{"formula": "Si(110) covered with hydrogen except at the reacting site", "case": "band of the symmetric B-Cl stretch of Cl bonded to B (mixed with the Si-B stretch of B bonded to two Cl and Si; the higher in wavenumber of 2 such; one mode per cell) at the reacting site after the step BCl3(g) → BCl2* + Cl* (at two bonded surface atoms (bare Si and bare Si)), computational cell 1.3 nm² in area", "xc": "rev-vdW-DF2", "remark": "the product may have lower forms", "average bond length for the stretching mode [angstrom]": 1.757}
{"formula": "adsorbate-free Ru(0001)", "case": "band of the symmetric Ru-C stretch of CH2 bonded to C and two Ru (one mode per cell) at the reacting site after the step Et* → CH2=CH2* + H* (earlier: Et is adsorbed alone), computational cell 1.0 nm² in area", "xc": "r2SCAN+rVV10", "remark": "the product may have lower forms", "average bond length for the stretching mode [angstrom]": 2.209, "Cartesian IFC between the bonded atoms in the bond direction [eV/Å²]": 4.0, "proportion of the band due to the named motion [%]": 72}
{"formula": "(0001)-oriented β-Si3N4 with 6.0 OH and 6.0 NH surface species per nm²", "case": "band of the N-H stretch of hydrogen-bonded NH bonded to two Si (one mode per cell) at the reacting site before the step O-H* + Hf(NMe2)4 → O-Hf(NMe2)3* + HNMe2, computational cell 1.5 nm² in area", "xc": "rev-vdW-DF2", "average bond length for the stretching mode [angstrom]": 1.032}
{"formula": "hydroxylated monoclinic ZrO2(001), with 7.5 bridging OH per nm²", "case": "band of the antisymmetric Zr-O stretch of O bonded to Hf and two Zr (mixed with the skeletal bend at Hf bonded to three Cl and three O; one mode per cell) at the reacting site after the step O-H* + HfCl4 → O-HfCl3* + HCl, 1.1 nm² cell", "xc": "r2SCAN+rVV10", "remark": "the product may have lower forms", "average bond length for the stretching mode [angstrom]": 2.054, "Cartesian IFC between the bonded atoms in the bond direction [eV/Å²]": 8.7}
{"formula": "hydroxylated (101) face of α-cristobalite SiO2 with 4.9 OH nm⁻² present as single silanols", "case": "band of the Si-O stretch of O bonded to Hf and Si (mixed with the Hf-O stretch of O bonded to Hf and Si; one mode per cell) at the reacting site before the step O-HfI3* + H2S → O-HfI2(SH)* + HI (earlier: HfI4 binds at O-H and loses I as HI), computational cell 1.6 nm² in area", "xc": "DFT (PBEsol)", "average bond length for the stretching mode [angstrom]": 1.632}
{"formula": "α-Al2O3(0001) (hydroxylated, bridging OH: 15.3 nm⁻²)", "case": "band of the symmetric C-H stretch of CH2 bonded to two C (one mode per cell) at the reacting site after the step Ru(chd)(CO)3 → Ru(chd)(CO)2* + CO (chd = 1,3-cyclohexadiene), computational cell 1.4 nm² in area", "xc": "r2SCAN+rVV10", "remark": "the product may have lower forms", "average bond length for the stretching mode [angstrom]": 1.098, "Cartesian IFC between the bonded atoms in the bond direction [eV/Å²]": 28.4}
{"formula": "hydroxylated m-HfO2(-111) (2.3 terminal OH and 2.3 μ-OH per nm²)", "case": "band of the Hf-O stretch of O bonded to Hf and Mo (mixed with the antisymmetric Hf-O stretch of O bonded to three Hf and Mo; Mo-O stretch of O bonded to three Hf and Mo; one mode per cell) at the reacting site before the step O-MoO2Cl* + H2O → O-MoO2(OH)* + HCl (earlier: MoO2Cl2 binds at O-H and loses Cl as HCl), computational cell 1.3 nm² in area", "xc": "rev-vdW-DF2", "average bond length for the stretching mode [angstrom]": 2.214}
{"formula": "a-InGaZnO4 with 6.9 surface OH sites per nm²", "case": "band of the Si-H stretch of SiH2 bonded to N and O (the lower in wavenumber of 2 such; one mode per cell) at the reacting site before the step O-H* + O-SiH2(NEt2)* → (O)2SiH2* + HNEt2 (earlier: SiH2(NEt2)2 binds at O-H and loses NEt2 as HNEt2), computational cell 1.2 nm² in area", "xc": "rev-vdW-DF2", "remark": "one small patch, and a learned potential made the glass", "average bond length for the stretching mode [angstrom]": 1.507}
{"formula": "adsorbate-free Ir(111)", "case": "band of the antisymmetric C-H stretch of CH3 bonded to N (the 3rd highest in wavenumber of 3 such; 3 modes per cell) at the reacting site after the step Hf(NMe2)4 → Hf(NMe2)3* + NMe2*, computational cell 1.0 nm² in area", "xc": "rev-vdW-DF2", "remark": "the product may have lower forms", "average bond length for the stretching mode [angstrom]": 1.112}
{"formula": "clean p(2×2)-reconstructed Ge(100) surface with asymmetric dimers", "case": "band of the C-C stretch of CH3 bonded to C (mixed with the N-C stretch of CH3 bonded to N; the 2nd highest in wavenumber of 3 such; 2 modes per cell) at the reacting site after the step Hf(NEtMe)4 → Hf(NEtMe)3* + NEtMe*, computational cell 1.3 nm² in area", "xc": "DFT (PBEsol)", "remark": "another conformer than in r2SCAN+rVV10; the product may have lower forms", "average bond length for the stretching mode [angstrom]": 1.519}
{"formula": "adsorbate-free Mo(110)", "case": "band of the C-H stretch of CH bonded to two C and three Mo (mixed with the C-H stretch of CH bonded to two C, Mo and Pt; the higher in wavenumber of 2 such; one mode per cell) at the reacting site after the step Pt(MeCp)Me3 → Pt(MeCp)Me2* + Me*, computational cell 1.1 nm² in area", "xc": "r2SCAN+rVV10", "remark": "other bonds also changed, which the equation doesn't show; the product may have lower forms", "average bond length for the stretching mode [angstrom]": 1.096, "Cartesian IFC between the bonded atoms in the bond direction [eV/Å²]": 29.5, "proportion of the band due to the named motion [%]": 77}